DFT results

We ran rev-vdW-DF2 on NbSn2PtTe7Se (space group No. 6) (remark: doubtful: the cell and its end members may not have kept one structure) and found that its mixing energy relative to NbSn2PtTe8 and NbSn2PtSe8 in the P2/m structure is 6.489 meV/atom.